Simulation summary

At the ωB97M-V//ωB97X-D3(BJ) level, gaseous Ti(SiH3)(NMe2)3 (name: tris(dimethylamido)(silyl)titanium) shows a Ti 3d character of the excess-electron orbital in the relaxed anion of 93 % and a r.m.s. radius of the attached electron's orbital in the geometry-optimised anion of 1.2 Å.